Simulation summary

| Crystal | Theory | Entropy of the singlet transition state relative to the separated reactants at 298 K and 1 bar [J/(mol K)] | Change in zero-point energy on going from the free reactants to the singlet transition state [kJ/mol] |
|---|---|---|---|
| gas-phase protolysis SiH(N(CH3)2)3 + HCl → SiHCl(N(CH3)2)2 + HN(CH3)2 | ωB97X-D3(BJ) | -167.4 | 24.2 |